First-principles data

| crystal | symmetry | system | method | remark | result |
|---|---|---|---|---|---|
| amorphous SiO2 with 4.1 OH per 100 Å² of surface | - | (cyclopentadienyl)trimethoxohafnium adsorbed on a full inhibitor layer of bis(dimethylamino)dimethylsilane (bound by SiMe2(NMe2)2 + H* → SiC4H12N* + C2H7N; 2.1 per nm²), 1.45 nm² periodic slab, gas held at 10 Pa | transition-state theory on HSE06-D3(BJ)//r2SCAN+rVV10 | not checked against measurements; one patch of a glass that a learned potential made; the slab has a lower form; with estimated vibrations | log₁₀ of the equilibrium fractional surface coverage of the undissociated molecule at 250 °C, reactions excluded -7.9 |
| a-HfO2 functionalized with OH at 6.7 groups/nm² | - | surface Hf atom (bonded to 6 O, and to N of the adsorbate; 3.2 Å below the adsorbate-free surface's top heavy atom) beside intact adsorbed NEt3, adsorbate coverage of 0.84 per nm² | PBEsol ΔSCF on r2SCAN+rVV10 geometries | its lab check passed, but had no case like this; one small patch, and a learned potential made the glass; its calibration, in a metal, may not carry over; less sure for a transition metal in a compound | Hf 4f7/2 core-level binding energy (CLBE, from the surface's pre-adsorption vacuum level, aligned to one measured peak) 20.42 eV |
| atomic Cl adsorbed on diamond(111), with one H on each top C atom | - | 1.14 adsorbates per nm² | r2SCAN+rVV10 | the gap nearly closes, so it's sensitive to the cell and method | d_min(Cl_ads···H_surf), nonbonded 2.47 Å |
| Cu at the Σ3 (112)[1-10] symmetric tilt grain boundary in bcc Mo | - | substituting on the most open Mo site, one solute atom per 0.73 nm² | DFT (r2SCAN) | this method missed its lab check | solute segregation energy, referenced to a substitutional site in bulk Mo (negative values favour segregation) -0.05 eV |
| InGaZnO4 in the amorphous state | - | O atom (bonded to 1 In, 2 Ga and 1 Zn at 1.83 to 2.15 Å), sample 2, generated by quenching, no defect introduced | r2SCAN with semicore states | such values missed their lab check; a learned potential made the glass | nuclear quadrupole coupling constant C_Q of ¹⁷O -2.73 MHz |
| neutral Pd atom interacting with a neutral Hf atom in vacuum | - | lowest-lying state found, unrestricted orbitals | scalar-relativistic LDA | unlike r2SCAN's | net number of unpaired spins at a separation of 0.6 Å 2; net number of unpaired spins at a separation of 1.4 Å 0.00 |
| antipolar orthorhombic (Pbca) ZrO2 with Al on 12.5% of the cation sites and Ta on 12.5% of the cation sites | - | stress-free, one quasi-random Zr24Al4Ta4O64 cell | DFT-PBEsol | not checked against measurements | ΔE vs. Pca2_1 21.5 meV per formula unit |
| amorphous In-Ga-Zn-O (In:Ga:Zn = 2:1:1) | - | O atom (of a hydroxyl; neighbours Ga at 1.93 Å (which has 4 O), Zn at 2.01 Å (5 O), In at 2.30 Å (6 O); H at 0.974 Å; 0.97 Å from the defect) at interstitial H (charge -1; as a hydroxyl; nearest metals Ga at 2.3 Å, Zn at 2.5 Å, In at 2.7 Å, In at 2.8 Å and Zn at 2.8 Å) | r2SCAN ΔSCF | a learned potential made the glass; it may ionize in a larger cell; metals trap two of the electrons, and in HSE06 such forms are almost never as stable as charge +1; includes a lasting rearrangement of the glass; without the cell's charged background, about 0.2 eV higher per unit of positive charge | O 1s BE shift vs. mean O BE of the defect-free film 2.30 eV |
| carbon-bridged OSG (SiCOH) with bridging CH2:O = 1:3 (model Si32C16O48H32) | - | one Ar atom, bottleneck in one cell, ring of 8 Si + 2 C + 6 O, center 1.72 Å from the closest atom of the pristine glass, closest contact d(Ar–H) = 2.66 Å | r2SCAN+rVV10 | the glass is a bond-switching model | length of the activated jump 7.6 Å; max. net displacement of a matrix atom in the diffusion jump 0.1 Å; activation energy for that single hop out of the shallower well (coarser computational settings) 0.74 eV; single-jump E_a from the more stable side (coarser settings) 0.87 eV |
| TiAl3 | I4/mmm | interstitial N, under 1 bar of N2, if no compound forms | RPBE on rescaled r2SCAN geometries | not checked against measurements | log10 of the nitrogen solubility (atoms per host atom) at 800 °C -2.8 |
| single Ir atom adsorbed on clean AlN(10-10) | - | prior to any reaction with the substrate | HSE06+D3(BJ)//r2SCAN+rVV10 | the same calculation in r2SCAN+rVV10 missed its lab check | E_b = E_slab + E_atom − E_slab+atom 3.74 eV |
| reaction of Co(tmeda)Cl2* with AlH2* to form Co(tmeda)Cl* and AlH2Cl* on Al/Co-terminated CoAl(110) | - | tmeda: tetramethylethylenediamine | harmonic transition-state theory on r2SCAN+rVV10//rev-vdW-DF2 | the same calculation in rev-vdW-DF2 missed its lab check on barriers; the energy of spin polarization is rev-vdW-DF2's; may be too high, as its change with spin is borrowed; only an estimate, as no saddle converged; the slab's lower magnetic state isn't used; further bonds break past the saddle | log10 of the forward rate constant in site⁻¹ s⁻¹ at 200 °C and unit coverages 3.5; log10 of the forward rate constant in site⁻¹ s⁻¹ at 300 °C and unit coverages 5.1; log10 of the forward rate constant in site⁻¹ s⁻¹ at 400 °C and unit coverages 6.3; log10 of the reverse rate constant in s⁻¹ at 300 °C, per site at unit coverages -10.0 |